With r²SCAN, we obtain for interstitial Ni in a-C:H (36 at.% H) (in the 0 charge state, mean over the most stable site of each cell) (remark: this method missed its lab check; the glass is a bond-switching model) a minimum interatomic distance to Ni of 1.90 Å.